compound, symmetry, theory, result, experimental value
magnesia (MgO), "P42/mnm, #136", PET-OMAD-S (machine-learned potential), G_Hill 33.87 GPa; VRH-averaged elastic modulus E 92.00 GPa; elastic tensor component C11 115.6 GPa; elastic tensor component C12 94.69 GPa; elastic tensor component C13 95.92 GPa; elastic tensor component C33 201.8 GPa, "MgO (cubic, Fm-3m): Young's modulus 320 GPa; MgO (periclase, Fm-3m): shear modulus 131 GPa (298 K, VRH aggregate from single-crystal moduli)"
Rb2AuCl, R3m, PET-OMat-S (machine-learned potential), G_Hill 4.83 GPa; VRH-averaged elastic modulus E 12.64 GPa; elastic tensor component C11 15.32 GPa; elastic tensor component C12 7.61 GPa; elastic tensor component C13 7.89 GPa; elastic tensor component C33 23.17 GPa, -
Mg3Zn3S2Se2Te2, "C2, #5", GGA-PBEsol, G_Hill 20.34 GPa; VRH-averaged elastic modulus E 54.14 GPa; highest zone-center phonon frequency of the computed cell 324.2 cm-1; formation energy referenced to the Imm2 phases of Mg3SSeTe and Zn3SSeTe -10.98 meV atom⁻¹; Poisson's ratio (Voigt–Reuss–Hill average) 0.331; v_L (polycrystal) 4.405 km s⁻¹, -
W3IrPt2, "P4/mmm, #123", PET-OMat-S (machine-learned potential), G_Hill 152.1 GPa; VRH-averaged elastic modulus E 388.8 GPa; elastic tensor component C11 575.9 GPa; elastic tensor component C12 96.73 GPa; elastic tensor component C13 200.6 GPa; elastic tensor component C33 479.4 GPa, -